First-principles data

Within rev-vdW-DF2, CCCHCHCC adsorbed on Rh(100) is found to have a shortest C–Rh bond length between adsorbate and surface of 2.00 Å, a longest C-C bond length in the adsorbate of 1.45 Å and a d(C–H) in the adsorbate of 1.10 Å.